First-principles data

Q: What does MACE-MPA-0 (machine-learned potential) give for Sr2AgAl (Amm2, no. 38)?
A: The mean atomic volume is 33.0 A^3/atom.

Task: estimate the PET-OMAD-S (machine-learned potential) result for AuAgPb4 (P4/mmm).
Answer: mean atomic volume 27.5 A^3/atom